Calculated properties

At the DFT-PBEsol level, the (10-10) surface of In6PN5 [P31m] (10.9 Å film) shows a theoretical E_gap of 0.42 eV.
At the DFT-PBEsol level, the (010) surface of alpha-Bi2O3 [P21/c] (12.1 Å film) shows a theoretical E_gap of 2.10 eV. When bulk Bi2O3 (P21/c) is measured, the band gap is 2.8 eV (approximate).